Relaxed structures from a DFT study of an adlayer of CN on Ir(100)

They can include metastable forms and reference structures, such as a clean host or a free molecule. Learned potentials proposed many of the starting structures, and made any amorphous part.

A slab (C10Ir80N10), relaxed in rev-vdW-DF2 with the first 48 atoms held:
100
Lattice="10.9144 0 0 0 10.9144 0 0 0 25" pbc="T T F"
Ir 0 0 6
Ir 2.729 0 6
Ir 5.457 0 6
Ir 8.186 0 6
Ir 0 2.729 6
Ir 2.729 2.729 6
Ir 5.457 2.729 6
Ir 8.186 2.729 6
Ir 0 5.457 6
Ir 2.729 5.457 6
Ir 5.457 5.457 6
Ir 8.186 5.457 6
Ir 0 8.186 6
Ir 2.729 8.186 6
Ir 5.457 8.186 6
Ir 8.186 8.186 6
Ir 1.364 1.364 7.929
Ir 4.093 1.364 7.929
Ir 6.822 1.364 7.929
Ir 9.55 1.364 7.929
Ir 1.364 4.093 7.929
Ir 4.093 4.093 7.929
Ir 6.822 4.093 7.929
Ir 9.55 4.093 7.929
Ir 1.364 6.822 7.929
Ir 4.093 6.822 7.929
Ir 6.822 6.822 7.929
Ir 9.55 6.822 7.929
Ir 1.364 9.55 7.929
Ir 4.093 9.55 7.929
Ir 6.822 9.55 7.929
Ir 9.55 9.55 7.929
Ir 0 0 9.859
Ir 2.729 0 9.859
Ir 5.457 0 9.859
Ir 8.186 0 9.859
Ir 0 2.729 9.859
Ir 2.729 2.729 9.859
Ir 5.457 2.729 9.859
Ir 8.186 2.729 9.859
Ir 0 5.457 9.859
Ir 2.729 5.457 9.859
Ir 5.457 5.457 9.859
Ir 8.186 5.457 9.859
Ir 0 8.186 9.859
Ir 2.729 8.186 9.859
Ir 5.457 8.186 9.859
Ir 8.186 8.186 9.859
Ir 1.35 1.365 11.766
Ir 4.082 1.365 11.795
Ir 6.837 1.365 11.818
Ir 9.525 1.363 11.792
Ir 1.376 4.101 11.818
Ir 4.115 4.092 11.78
Ir 6.832 4.097 11.776
Ir 9.549 4.09 11.788
Ir 1.348 6.823 11.765
Ir 4.084 6.822 11.8
Ir 6.835 6.822 11.811
Ir 9.541 6.822 11.759
Ir 1.377 9.544 11.818
Ir 6.833 9.547 11.777
Ir 4.115 9.552 11.78
Ir 9.549 9.553 11.788
Ir 2.733 0.007 13.732
Ir 8.189 0.077 13.686
Ir 2.732 2.722 13.733
Ir 8.189 2.652 13.685
Ir 10.897 2.732 13.742
Ir 0.004 5.433 13.742
Ir 2.723 5.463 13.74
Ir 5.489 5.475 13.743
Ir 0.002 8.216 13.741
Ir 2.722 8.181 13.741
Ir 5.488 8.167 13.742
Ir 10.895 0.015 13.758
Ir 5.495 2.73 13.77
Ir 8.164 5.476 13.836
Ir 8.164 8.168 13.836
Ir 5.495 10.912 13.772
C 4.505 1.365 14.823
C 0.961 4.079 14.848
C 4.47 6.821 14.821
C 9.232 6.822 14.845
C 0.958 9.568 14.847
N 3.294 1.365 15.249
N 2.174 4.083 15.25
N 2.172 9.56 15.248
C 8.245 4.147 15.256
N 3.272 6.822 15.273
N 10.438 6.823 15.289
C 8.243 9.495 15.258
C 10.902 1.323 15.357
C 5.38 4.003 15.36
C 5.38 9.643 15.361
N 8.308 3.151 15.926
N 8.31 10.487 15.932
N 0.05 1.467 16.532
N 5.275 4.292 16.504
N 5.274 9.34 16.501

A slab (C10Ir80N10), relaxed in rev-vdW-DF2 with the first 48 atoms held:
100
Lattice="10.9144 0 0 0 10.9144 0 0 0 25" pbc="T T F"
Ir 0 0 6
Ir 2.729 0 6
Ir 5.457 0 6
Ir 8.186 0 6
Ir 0 2.729 6
Ir 2.729 2.729 6
Ir 5.457 2.729 6
Ir 8.186 2.729 6
Ir 0 5.457 6
Ir 2.729 5.457 6
Ir 5.457 5.457 6
Ir 8.186 5.457 6
Ir 0 8.186 6
Ir 2.729 8.186 6
Ir 5.457 8.186 6
Ir 8.186 8.186 6
Ir 1.364 1.364 7.929
Ir 4.093 1.364 7.929
Ir 6.822 1.364 7.929
Ir 9.55 1.364 7.929
Ir 1.364 4.093 7.929
Ir 4.093 4.093 7.929
Ir 6.822 4.093 7.929
Ir 9.55 4.093 7.929
Ir 1.364 6.822 7.929
Ir 4.093 6.822 7.929
Ir 6.822 6.822 7.929
Ir 9.55 6.822 7.929
Ir 1.364 9.55 7.929
Ir 4.093 9.55 7.929
Ir 6.822 9.55 7.929
Ir 9.55 9.55 7.929
Ir 0 0 9.859
Ir 2.729 0 9.859
Ir 5.457 0 9.859
Ir 8.186 0 9.859
Ir 0 2.729 9.859
Ir 2.729 2.729 9.859
Ir 5.457 2.729 9.859
Ir 8.186 2.729 9.859
Ir 0 5.457 9.859
Ir 2.729 5.457 9.859
Ir 5.457 5.457 9.859
Ir 8.186 5.457 9.859
Ir 0 8.186 9.859
Ir 2.729 8.186 9.859
Ir 5.457 8.186 9.859
Ir 8.186 8.186 9.859
Ir 1.371 1.364 11.764
Ir 4.092 1.363 11.759
Ir 6.819 1.365 11.802
Ir 9.564 1.365 11.8
Ir 1.358 4.093 11.836
Ir 4.104 4.09 11.781
Ir 6.819 4.093 11.769
Ir 9.528 4.096 11.782
Ir 1.371 6.821 11.764
Ir 4.092 6.821 11.758
Ir 6.819 6.822 11.802
Ir 9.564 6.822 11.8
Ir 1.358 9.55 11.836
Ir 4.104 9.547 11.781
Ir 6.819 9.55 11.77
Ir 9.528 9.553 11.782
Ir 8.148 0.03 13.745
Ir 10.908 0.006 13.742
Ir 5.463 2.704 13.742
Ir 10.911 2.721 13.739
Ir 2.716 5.438 13.75
Ir 8.148 5.488 13.745
Ir 10.908 5.464 13.743
Ir 5.463 8.161 13.743
Ir 10.912 8.179 13.739
Ir 2.715 10.895 13.75
Ir 2.717 2.745 13.755
Ir 8.14 2.746 13.787
Ir 5.471 5.445 13.778
Ir 2.717 8.203 13.755
Ir 8.14 8.203 13.787
Ir 5.471 10.902 13.778
C 4.444 1.356 14.815
C 9.155 1.377 14.822
C 4.444 6.813 14.816
C 9.156 6.835 14.822
C 1.76 4.093 14.88
C 1.76 9.549 14.879
N 3.249 1.364 15.287
N 10.359 1.362 15.266
N 0.542 4.092 15.259
N 3.249 6.822 15.287
N 10.36 6.819 15.266
N 0.542 9.55 15.259
C 8.252 4.005 15.37
C 5.307 4.17 15.363
C 8.253 9.463 15.37
C 5.308 9.629 15.363
N 5.116 3.908 16.503
N 8.375 4.343 16.499
N 5.118 9.366 16.503
N 8.376 9.795 16.5

A slab (C12Ir80N12), relaxed in rev-vdW-DF2 with the first 48 atoms held:
104
Lattice="10.9144 0 0 0 10.9144 0 0 0 25" pbc="T T F"
Ir 0 0 6
Ir 2.729 0 6
Ir 5.457 0 6
Ir 8.186 0 6
Ir 0 2.729 6
Ir 2.729 2.729 6
Ir 5.457 2.729 6
Ir 8.186 2.729 6
Ir 0 5.457 6
Ir 2.729 5.457 6
Ir 5.457 5.457 6
Ir 8.186 5.457 6
Ir 0 8.186 6
Ir 2.729 8.186 6
Ir 5.457 8.186 6
Ir 8.186 8.186 6
Ir 1.364 1.364 7.929
Ir 4.093 1.364 7.929
Ir 6.822 1.364 7.929
Ir 9.55 1.364 7.929
Ir 1.364 4.093 7.929
Ir 4.093 4.093 7.929
Ir 6.822 4.093 7.929
Ir 9.55 4.093 7.929
Ir 1.364 6.822 7.929
Ir 4.093 6.822 7.929
Ir 6.822 6.822 7.929
Ir 9.55 6.822 7.929
Ir 1.364 9.55 7.929
Ir 4.093 9.55 7.929
Ir 6.822 9.55 7.929
Ir 9.55 9.55 7.929
Ir 0 0 9.859
Ir 2.729 0 9.859
Ir 5.457 0 9.859
Ir 8.186 0 9.859
Ir 0 2.729 9.859
Ir 2.729 2.729 9.859
Ir 5.457 2.729 9.859
Ir 8.186 2.729 9.859
Ir 0 5.457 9.859
Ir 2.729 5.457 9.859
Ir 5.457 5.457 9.859
Ir 8.186 5.457 9.859
Ir 0 8.186 9.859
Ir 2.729 8.186 9.859
Ir 5.457 8.186 9.859
Ir 8.186 8.186 9.859
Ir 1.362 1.362 11.812
Ir 4.095 1.363 11.812
Ir 6.819 1.363 11.812
Ir 9.553 1.363 11.812
Ir 1.367 4.095 11.812
Ir 4.09 4.095 11.812
Ir 6.824 4.095 11.812
Ir 9.548 4.095 11.812
Ir 1.367 6.82 11.812
Ir 4.09 6.82 11.812
Ir 6.824 6.82 11.812
Ir 9.548 6.82 11.812
Ir 1.362 9.552 11.812
Ir 4.095 9.552 11.812
Ir 6.819 9.552 11.812
Ir 9.552 9.552 11.812
Ir 0 0 13.662
Ir 5.457 0 13.661
Ir 0 2.647 13.665
Ir 5.457 2.648 13.665
Ir 2.728 2.81 13.665
Ir 8.186 2.81 13.665
Ir 2.729 5.457 13.662
Ir 8.186 5.457 13.661
Ir 2.728 8.104 13.665
Ir 8.186 8.105 13.665
Ir 0 8.267 13.665
Ir 5.457 8.267 13.665
Ir 2.728 0 13.906
Ir 8.185 0.001 13.904
Ir 0 5.457 13.906
Ir 5.457 5.458 13.904
C 2.728 1.381 15.254
C 8.185 1.38 15.254
C 0 4.077 15.255
C 5.457 4.078 15.254
C 0 6.838 15.254
C 5.457 6.838 15.254
C 2.728 9.534 15.254
C 8.185 9.535 15.254
C 0 0 15.616
C 5.457 0 15.616
C 2.729 5.458 15.616
C 8.186 5.457 15.616
N 2.729 2.405 15.887
N 8.186 2.403 15.889
N 0 3.053 15.889
N 5.457 3.055 15.889
N 0 7.862 15.887
N 5.457 7.861 15.89
N 2.728 8.509 15.887
N 8.185 8.512 15.889
N 0.001 0.001 16.789
N 5.457 0.001 16.789
N 2.729 5.458 16.789
N 8.187 5.458 16.789

A slab (C12Ir80N12), relaxed in rev-vdW-DF2 with the first 48 atoms held:
104
Lattice="10.9144 0 0 0 10.9144 0 0 0 25" pbc="T T F"
Ir 0 0 6
Ir 2.729 0 6
Ir 5.457 0 6
Ir 8.186 0 6
Ir 0 2.729 6
Ir 2.729 2.729 6
Ir 5.457 2.729 6
Ir 8.186 2.729 6
Ir 0 5.457 6
Ir 2.729 5.457 6
Ir 5.457 5.457 6
Ir 8.186 5.457 6
Ir 0 8.186 6
Ir 2.729 8.186 6
Ir 5.457 8.186 6
Ir 8.186 8.186 6
Ir 1.364 1.364 7.929
Ir 4.093 1.364 7.929
Ir 6.822 1.364 7.929
Ir 9.55 1.364 7.929
Ir 1.364 4.093 7.929
Ir 4.093 4.093 7.929
Ir 6.822 4.093 7.929
Ir 9.55 4.093 7.929
Ir 1.364 6.822 7.929
Ir 4.093 6.822 7.929
Ir 6.822 6.822 7.929
Ir 9.55 6.822 7.929
Ir 1.364 9.55 7.929
Ir 4.093 9.55 7.929
Ir 6.822 9.55 7.929
Ir 9.55 9.55 7.929
Ir 0 0 9.859
Ir 2.729 0 9.859
Ir 5.457 0 9.859
Ir 8.186 0 9.859
Ir 0 2.729 9.859
Ir 2.729 2.729 9.859
Ir 5.457 2.729 9.859
Ir 8.186 2.729 9.859
Ir 0 5.457 9.859
Ir 2.729 5.457 9.859
Ir 5.457 5.457 9.859
Ir 8.186 5.457 9.859
Ir 0 8.186 9.859
Ir 2.729 8.186 9.859
Ir 5.457 8.186 9.859
Ir 8.186 8.186 9.859
Ir 1.364 1.373 11.818
Ir 4.093 1.361 11.768
Ir 6.823 1.369 11.824
Ir 9.549 1.358 11.772
Ir 1.367 4.094 11.778
Ir 4.093 4.091 11.783
Ir 6.823 4.094 11.777
Ir 9.546 4.091 11.786
Ir 1.365 6.819 11.767
Ir 4.094 6.83 11.818
Ir 6.822 6.817 11.769
Ir 9.55 6.829 11.822
Ir 1.364 9.548 11.783
Ir 6.827 9.55 11.788
Ir 4.091 9.552 11.777
Ir 9.549 9.551 11.777
Ir 2.697 0.006 13.733
Ir 0.003 2.697 13.715
Ir 2.692 2.693 13.749
Ir 5.457 2.7 13.717
Ir 8.149 2.697 13.745
Ir 2.763 5.464 13.733
Ir 8.236 5.465 13.745
Ir 2.765 8.148 13.747
Ir -0.001 8.157 13.717
Ir 5.452 8.152 13.715
Ir 8.221 8.153 13.747
Ir 5.424 0.021 13.778
Ir 8.126 0.008 13.757
Ir 10.913 0.017 13.781
Ir 0.027 5.477 13.776
Ir 5.47 5.475 13.778
C 4.104 4.447 14.8
C 9.589 4.441 14.8
C 1.364 9.898 14.8
C 6.766 9.887 14.796
N 4.08 3.243 15.232
N 9.542 3.237 15.23
N 1.378 8.694 15.235
N 6.826 8.687 15.235
C 9.703 0.118 15.327
C 1.4 2.421 15.324
C 6.841 2.447 15.323
C 6.685 5.576 15.34
C 4.059 7.879 15.324
C 9.522 7.897 15.324
C 4.194 0.122 15.36
C 1.256 5.573 15.356
N 8.963 0.148 16.257
N 7.316 5.62 16.344
N 1.719 5.627 16.446
N 3.757 0.182 16.461
N 1.246 2.234 16.484
N 6.715 2.294 16.492
N 4.202 7.698 16.486
N 9.659 7.737 16.49

A slab (C12Ir80N12), relaxed in rev-vdW-DF2 with the first 48 atoms held:
104
Lattice="10.9144 0 0 0 10.9144 0 0 0 25" pbc="T T F"
Ir 0 0 6
Ir 2.729 0 6
Ir 5.457 0 6
Ir 8.186 0 6
Ir 0 2.729 6
Ir 2.729 2.729 6
Ir 5.457 2.729 6
Ir 8.186 2.729 6
Ir 0 5.457 6
Ir 2.729 5.457 6
Ir 5.457 5.457 6
Ir 8.186 5.457 6
Ir 0 8.186 6
Ir 2.729 8.186 6
Ir 5.457 8.186 6
Ir 8.186 8.186 6
Ir 1.364 1.364 7.929
Ir 4.093 1.364 7.929
Ir 6.822 1.364 7.929
Ir 9.55 1.364 7.929
Ir 1.364 4.093 7.929
Ir 4.093 4.093 7.929
Ir 6.822 4.093 7.929
Ir 9.55 4.093 7.929
Ir 1.364 6.822 7.929
Ir 4.093 6.822 7.929
Ir 6.822 6.822 7.929
Ir 9.55 6.822 7.929
Ir 1.364 9.55 7.929
Ir 4.093 9.55 7.929
Ir 6.822 9.55 7.929
Ir 9.55 9.55 7.929
Ir 0 0 9.859
Ir 2.729 0 9.859
Ir 5.457 0 9.859
Ir 8.186 0 9.859
Ir 0 2.729 9.859
Ir 2.729 2.729 9.859
Ir 5.457 2.729 9.859
Ir 8.186 2.729 9.859
Ir 0 5.457 9.859
Ir 2.729 5.457 9.859
Ir 5.457 5.457 9.859
Ir 8.186 5.457 9.859
Ir 0 8.186 9.859
Ir 2.729 8.186 9.859
Ir 5.457 8.186 9.859
Ir 8.186 8.186 9.859
Ir 1.358 1.365 11.788
Ir 4.095 1.365 11.776
Ir 6.822 1.362 11.782
Ir 9.551 1.365 11.776
Ir 1.363 4.098 11.825
Ir 4.093 4.09 11.767
Ir 6.822 4.102 11.817
Ir 9.551 4.087 11.771
Ir 1.364 6.822 11.777
Ir 4.093 6.819 11.782
Ir 6.82 6.823 11.777
Ir 9.557 6.822 11.788
Ir 1.363 9.544 11.771
Ir 6.822 9.547 11.767
Ir 4.093 9.559 11.817
Ir 9.552 9.555 11.825
Ir 5.488 2.735 13.732
Ir 0.036 5.429 13.744
Ir 2.728 5.431 13.716
Ir 5.496 5.42 13.748
Ir 8.182 5.424 13.713
Ir 5.427 8.192 13.733
Ir 2.733 10.881 13.712
Ir 5.418 10.877 13.748
Ir 8.187 10.888 13.716
Ir 10.879 10.886 13.744
Ir 0.064 2.739 13.761
Ir 8.183 2.746 13.78
Ir 2.764 2.752 13.78
Ir 2.732 8.203 13.78
Ir 8.151 8.209 13.78
Ir 10.851 8.197 13.761
C 1.425 1.698 14.794
C 6.82 1.71 14.8
C 4.095 7.168 14.8
C 9.489 7.156 14.794
N 1.36 0.499 15.236
N 6.806 0.506 15.234
N 4.109 5.964 15.234
N 9.554 5.957 15.236
C 9.395 2.85 15.32
C 6.785 5.149 15.324
C 1.346 5.186 15.323
C 1.52 8.307 15.32
C 4.129 10.605 15.324
C 9.568 10.643 15.323
C 3.992 2.85 15.363
C 6.922 8.308 15.363
N 10.167 2.881 16.225
N 0.747 8.338 16.224
N 4.433 2.906 16.462
N 1.469 5.045 16.494
N 6.938 4.961 16.484
N 6.487 8.366 16.464
N 3.976 10.418 16.484
N 9.446 10.502 16.493

A slab (C12Ir80N12), relaxed in rev-vdW-DF2 with the first 48 atoms held:
104
Lattice="10.9144 0 0 0 10.9144 0 0 0 25" pbc="T T F"
Ir 0 0 6
Ir 2.729 0 6
Ir 5.457 0 6
Ir 8.186 0 6
Ir 0 2.729 6
Ir 2.729 2.729 6
Ir 5.457 2.729 6
Ir 8.186 2.729 6
Ir 0 5.457 6
Ir 2.729 5.457 6
Ir 5.457 5.457 6
Ir 8.186 5.457 6
Ir 0 8.186 6
Ir 2.729 8.186 6
Ir 5.457 8.186 6
Ir 8.186 8.186 6
Ir 1.364 1.364 7.929
Ir 4.093 1.364 7.929
Ir 6.822 1.364 7.929
Ir 9.55 1.364 7.929
Ir 1.364 4.093 7.929
Ir 4.093 4.093 7.929
Ir 6.822 4.093 7.929
Ir 9.55 4.093 7.929
Ir 1.364 6.822 7.929
Ir 4.093 6.822 7.929
Ir 6.822 6.822 7.929
Ir 9.55 6.822 7.929
Ir 1.364 9.55 7.929
Ir 4.093 9.55 7.929
Ir 6.822 9.55 7.929
Ir 9.55 9.55 7.929
Ir 0 0 9.859
Ir 2.729 0 9.859
Ir 5.457 0 9.859
Ir 8.186 0 9.859
Ir 0 2.729 9.859
Ir 2.729 2.729 9.859
Ir 5.457 2.729 9.859
Ir 8.186 2.729 9.859
Ir 0 5.457 9.859
Ir 2.729 5.457 9.859
Ir 5.457 5.457 9.859
Ir 8.186 5.457 9.859
Ir 0 8.186 9.859
Ir 2.729 8.186 9.859
Ir 5.457 8.186 9.859
Ir 8.186 8.186 9.859
Ir 1.359 1.361 11.784
Ir 4.085 1.366 11.777
Ir 6.823 1.365 11.788
Ir 9.543 1.365 11.778
Ir 1.362 4.101 11.817
Ir 4.092 4.09 11.767
Ir 6.82 4.097 11.823
Ir 9.548 4.087 11.772
Ir 1.357 6.823 11.779
Ir 4.089 6.818 11.784
Ir 6.813 6.824 11.778
Ir 9.546 6.818 11.786
Ir 1.363 9.547 11.768
Ir 6.82 9.547 11.767
Ir 4.09 9.558 11.819
Ir 9.547 9.559 11.82
Ir 2.7 2.738 13.736
Ir 0.009 5.429 13.728
Ir 2.698 5.422 13.737
Ir 5.465 5.429 13.729
Ir 8.156 5.425 13.732
Ir 5.42 8.194 13.738
Ir 10.875 8.194 13.739
Ir 2.739 10.882 13.728
Ir 5.426 10.875 13.733
Ir 8.195 10.886 13.731
Ir 10.887 10.881 13.735
Ir 0 2.744 13.775
Ir 5.422 2.748 13.771
Ir 8.124 2.738 13.761
Ir 2.706 8.201 13.771
Ir 8.164 8.203 13.77
C 1.368 1.716 14.803
C 6.762 1.706 14.798
C 4.074 7.186 14.804
C 9.528 7.183 14.804
N 1.364 0.51 15.231
N 6.811 0.503 15.235
N 4.087 5.978 15.227
N 9.545 5.975 15.227
C 9.705 2.844 15.323
C 1.387 5.15 15.321
C 6.824 5.175 15.32
C 4.105 10.609 15.319
C 9.56 10.616 15.321
C 4.181 2.852 15.358
C 1.479 8.3 15.351
C 6.935 8.308 15.35
N 8.964 2.869 16.253
N 1.002 8.354 16.434
N 6.473 8.37 16.44
N 3.81 2.918 16.482
N 1.3 4.959 16.488
N 6.772 5.023 16.494
N 4.042 10.433 16.49
N 9.507 10.445 16.493

A slab (C13Ir80N13), relaxed in rev-vdW-DF2 with the first 48 atoms held:
106
Lattice="10.9144 0 0 0 10.9144 0 0 0 25" pbc="T T F"
Ir 0 0 6
Ir 2.729 0 6
Ir 5.457 0 6
Ir 8.186 0 6
Ir 0 2.729 6
Ir 2.729 2.729 6
Ir 5.457 2.729 6
Ir 8.186 2.729 6
Ir 0 5.457 6
Ir 2.729 5.457 6
Ir 5.457 5.457 6
Ir 8.186 5.457 6
Ir 0 8.186 6
Ir 2.729 8.186 6
Ir 5.457 8.186 6
Ir 8.186 8.186 6
Ir 1.364 1.364 7.929
Ir 4.093 1.364 7.929
Ir 6.822 1.364 7.929
Ir 9.55 1.364 7.929
Ir 1.364 4.093 7.929
Ir 4.093 4.093 7.929
Ir 6.822 4.093 7.929
Ir 9.55 4.093 7.929
Ir 1.364 6.822 7.929
Ir 4.093 6.822 7.929
Ir 6.822 6.822 7.929
Ir 9.55 6.822 7.929
Ir 1.364 9.55 7.929
Ir 4.093 9.55 7.929
Ir 6.822 9.55 7.929
Ir 9.55 9.55 7.929
Ir 0 0 9.859
Ir 2.729 0 9.859
Ir 5.457 0 9.859
Ir 8.186 0 9.859
Ir 0 2.729 9.859
Ir 2.729 2.729 9.859
Ir 5.457 2.729 9.859
Ir 8.186 2.729 9.859
Ir 0 5.457 9.859
Ir 2.729 5.457 9.859
Ir 5.457 5.457 9.859
Ir 8.186 5.457 9.859
Ir 0 8.186 9.859
Ir 2.729 8.186 9.859
Ir 5.457 8.186 9.859
Ir 8.186 8.186 9.859
Ir 1.356 1.365 11.801
Ir 4.082 1.366 11.797
Ir 6.837 1.36 11.798
Ir 9.56 1.373 11.824
Ir 1.349 4.078 11.779
Ir 4.086 4.088 11.779
Ir 6.837 4.077 11.776
Ir 9.573 4.097 11.803
Ir 1.361 6.831 11.786
Ir 4.117 6.828 11.79
Ir 6.814 6.821 11.815
Ir 9.528 6.824 11.804
Ir 6.818 9.543 11.803
Ir 1.361 9.556 11.814
Ir 4.105 9.558 11.785
Ir 9.536 9.56 11.81
Ir 0.007 0.013 13.677
Ir 2.741 0.006 13.672
Ir 2.758 2.707 13.743
Ir 10.911 5.447 13.723
Ir 2.708 5.467 13.686
Ir 5.441 5.502 13.732
Ir 8.239 5.489 13.726
Ir 2.731 8.239 13.744
Ir 5.455 10.88 13.659
Ir 8.162 10.908 13.665
Ir 0.035 2.72 13.819
Ir 8.095 2.687 13.772
Ir 5.444 8.196 13.753
Ir 8.177 8.197 13.772
Ir 0.073 8.259 13.787
Ir 5.431 2.695 13.933
C 4.017 3.788 14.832
C 6.823 3.853 14.78
C 1.425 7.197 14.795
N 4.032 4.997 15.247
N 6.843 5.044 15.248
N 1.384 5.994 15.231
C 9.65 2.628 15.264
C 9.562 5.444 15.333
C 6.768 8.039 15.332
C 4.157 8.112 15.323
C 9.421 8.269 15.267
C 5.453 0.927 15.362
C 1.328 2.86 15.364
C 0.009 0.067 15.614
C 8.05 10.815 15.603
C 2.824 10.886 15.611
N 8.799 2.585 16.104
N 10.255 8.29 16.123
N 5.453 1.7 16.27
N 1.682 2.973 16.491
N 9.606 5.42 16.517
N 6.824 7.896 16.512
N 3.891 7.982 16.475
N 0.003 0.162 16.787
N 7.945 10.713 16.769
N 2.924 10.857 16.782

A slab (C13Ir80N13), relaxed in rev-vdW-DF2 with the first 48 atoms held:
106
Lattice="10.9144 0 0 0 10.9144 0 0 0 25" pbc="T T F"
Ir 0 0 6
Ir 2.729 0 6
Ir 5.457 0 6
Ir 8.186 0 6
Ir 0 2.729 6
Ir 2.729 2.729 6
Ir 5.457 2.729 6
Ir 8.186 2.729 6
Ir 0 5.457 6
Ir 2.729 5.457 6
Ir 5.457 5.457 6
Ir 8.186 5.457 6
Ir 0 8.186 6
Ir 2.729 8.186 6
Ir 5.457 8.186 6
Ir 8.186 8.186 6
Ir 1.364 1.364 7.929
Ir 4.093 1.364 7.929
Ir 6.822 1.364 7.929
Ir 9.55 1.364 7.929
Ir 1.364 4.093 7.929
Ir 4.093 4.093 7.929
Ir 6.822 4.093 7.929
Ir 9.55 4.093 7.929
Ir 1.364 6.822 7.929
Ir 4.093 6.822 7.929
Ir 6.822 6.822 7.929
Ir 9.55 6.822 7.929
Ir 1.364 9.55 7.929
Ir 4.093 9.55 7.929
Ir 6.822 9.55 7.929
Ir 9.55 9.55 7.929
Ir 0 0 9.859
Ir 2.729 0 9.859
Ir 5.457 0 9.859
Ir 8.186 0 9.859
Ir 0 2.729 9.859
Ir 2.729 2.729 9.859
Ir 5.457 2.729 9.859
Ir 8.186 2.729 9.859
Ir 0 5.457 9.859
Ir 2.729 5.457 9.859
Ir 5.457 5.457 9.859
Ir 8.186 5.457 9.859
Ir 0 8.186 9.859
Ir 2.729 8.186 9.859
Ir 5.457 8.186 9.859
Ir 8.186 8.186 9.859
Ir 4.108 1.349 11.779
Ir 1.355 1.36 11.786
Ir 6.82 1.356 11.801
Ir 9.544 1.361 11.814
Ir 1.357 4.117 11.79
Ir 4.098 4.086 11.78
Ir 6.82 4.082 11.797
Ir 9.542 4.105 11.785
Ir 1.364 6.814 11.814
Ir 4.108 6.837 11.776
Ir 6.826 6.837 11.797
Ir 9.557 6.818 11.803
Ir 1.362 9.528 11.804
Ir 9.54 9.535 11.81
Ir 4.089 9.574 11.803
Ir 6.813 9.56 11.824
Ir 8.173 0.007 13.677
Ir 2.718 2.707 13.686
Ir 8.18 2.741 13.672
Ir 10.861 2.731 13.744
Ir 5.478 2.758 13.744
Ir 2.683 5.441 13.732
Ir 8.219 5.455 13.659
Ir 2.697 8.238 13.726
Ir 8.192 8.162 13.665
Ir 2.738 10.912 13.723
Ir 5.465 0.034 13.818
Ir 10.842 0.073 13.786
Ir 10.904 5.444 13.753
Ir 5.498 8.095 13.772
Ir 10.902 8.177 13.772
Ir 5.491 5.432 13.931
C 0.988 1.426 14.795
C 4.401 4.019 14.833
C 4.333 6.823 14.78
N 2.191 1.384 15.232
N 3.19 4.033 15.244
N 3.142 6.842 15.248
C 0.073 4.157 15.324
C 0.148 6.767 15.332
C 10.831 9.422 15.267
C 2.74 9.559 15.332
C 5.557 9.65 15.265
C 5.326 1.331 15.363
C 7.256 5.453 15.361
C 8.12 0.009 15.614
C 8.214 2.822 15.611
C 8.286 8.05 15.602
N 5.6 8.8 16.106
N 10.81 10.255 16.124
N 6.487 5.454 16.273
N 5.212 1.678 16.492
N 0.204 3.9 16.477
N 0.29 6.825 16.511
N 2.765 9.608 16.517
N 8.024 0.002 16.787
N 8.243 2.921 16.782
N 8.388 7.945 16.769

A slab (C13Ir80N13), relaxed in rev-vdW-DF2 with the first 48 atoms held:
106
Lattice="10.9144 0 0 0 10.9144 0 0 0 25" pbc="T T F"
Ir 0 0 6
Ir 2.729 0 6
Ir 5.457 0 6
Ir 8.186 0 6
Ir 0 2.729 6
Ir 2.729 2.729 6
Ir 5.457 2.729 6
Ir 8.186 2.729 6
Ir 0 5.457 6
Ir 2.729 5.457 6
Ir 5.457 5.457 6
Ir 8.186 5.457 6
Ir 0 8.186 6
Ir 2.729 8.186 6
Ir 5.457 8.186 6
Ir 8.186 8.186 6
Ir 1.364 1.364 7.929
Ir 4.093 1.364 7.929
Ir 6.822 1.364 7.929
Ir 9.55 1.364 7.929
Ir 1.364 4.093 7.929
Ir 4.093 4.093 7.929
Ir 6.822 4.093 7.929
Ir 9.55 4.093 7.929
Ir 1.364 6.822 7.929
Ir 4.093 6.822 7.929
Ir 6.822 6.822 7.929
Ir 9.55 6.822 7.929
Ir 1.364 9.55 7.929
Ir 4.093 9.55 7.929
Ir 6.822 9.55 7.929
Ir 9.55 9.55 7.929
Ir 0 0 9.859
Ir 2.729 0 9.859
Ir 5.457 0 9.859
Ir 8.186 0 9.859
Ir 0 2.729 9.859
Ir 2.729 2.729 9.859
Ir 5.457 2.729 9.859
Ir 8.186 2.729 9.859
Ir 0 5.457 9.859
Ir 2.729 5.457 9.859
Ir 5.457 5.457 9.859
Ir 8.186 5.457 9.859
Ir 0 8.186 9.859
Ir 2.729 8.186 9.859
Ir 5.457 8.186 9.859
Ir 8.186 8.186 9.859
Ir 1.356 1.366 11.801
Ir 4.082 1.366 11.797
Ir 6.837 1.36 11.798
Ir 9.56 1.373 11.824
Ir 1.349 4.078 11.779
Ir 4.086 4.088 11.779
Ir 6.837 4.078 11.776
Ir 9.573 4.097 11.802
Ir 1.36 6.831 11.786
Ir 4.117 6.829 11.79
Ir 6.814 6.822 11.814
Ir 9.528 6.823 11.804
Ir 6.818 9.543 11.803
Ir 1.361 9.556 11.814
Ir 4.105 9.558 11.785
Ir 9.535 9.561 11.809
Ir 0.007 0.013 13.677
Ir 2.741 0.005 13.671
Ir 2.759 2.708 13.744
Ir 10.911 5.448 13.722
Ir 2.707 5.468 13.686
Ir 5.441 5.502 13.732
Ir 8.238 5.489 13.726
Ir 2.73 8.239 13.743
Ir 5.454 10.881 13.659
Ir 8.162 10.908 13.665
Ir 0.035 2.72 13.819
Ir 8.095 2.688 13.771
Ir 5.444 8.195 13.755
Ir 8.179 8.198 13.771
Ir 0.072 8.258 13.787
Ir 5.432 2.695 13.933
C 4.019 3.787 14.833
C 6.824 3.853 14.779
C 1.424 7.198 14.795
N 4.031 4.998 15.246
N 6.842 5.045 15.249
N 1.382 5.995 15.23
C 9.649 2.629 15.264
C 9.558 5.446 15.332
C 6.766 8.038 15.333
C 4.159 8.11 15.324
C 9.421 8.27 15.267
C 5.452 0.928 15.361
C 1.329 2.859 15.363
C 0.009 0.066 15.614
C 8.05 10.815 15.602
C 2.823 10.885 15.61
N 8.8 2.587 16.106
N 10.253 8.29 16.125
N 5.453 1.701 16.27
N 1.686 2.971 16.49
N 9.608 5.421 16.517
N 6.838 7.895 16.511
N 3.879 7.979 16.472
N 0.001 0.163 16.786
N 7.942 10.715 16.769
N 2.923 10.854 16.781
